Simulation summary

Task: estimate the r²SCAN result for Ra₂BaIrO₆ [R3̄].
Answer: heat of formation -2.2 eV atom⁻¹

Task: estimate the r²SCAN+rVV10 result for the (013) surface of ZnSn₂Sb₂ [Imma].
Answer: surface formation energy 0.7 J m⁻²

Q: What does r²SCAN give for Mn₃Co₂Ge₅ [Pmmm]?
A: The net spin moment is 0.0 μB/atom.

Q: What does r²SCAN give for MgIrO₄ [Pnc2]?
A: The heat of formation is -1.5 eV atom⁻¹.

Task: estimate the r²SCAN+rVV10 result for PtGaSbS₆ [P2/c] (without spin polarization).
Answer: atomic volume 21 Å³/atom

Q: What does r²SCAN+rVV10 give for Na₃LiCd₂Bi₂O [Immm]?
A: The net spin moment is 0.0 μB/atom.

Q: What does r²SCAN give for YSc₂Ge [P2₁/c]?
A: The atomic volume is 24 Å³/atom.

Task: estimate the r²SCAN result for Fe₂Ga [P6₃/mmc] (remark: the magnetic order is undecided).
Answer: net spin moment 1.7 μB/atom